Calculated properties

We ran rev-vdW-DF2 on atomic Rh adsorbed on Si-terminated MnP-type RhSi(011) (axes b < a < c) and found that its closest Rh(ads)–Si(surf) contact is 2.22 Å and its shortest bond from adsorbate Rh to surface Rh is 2.66 Å.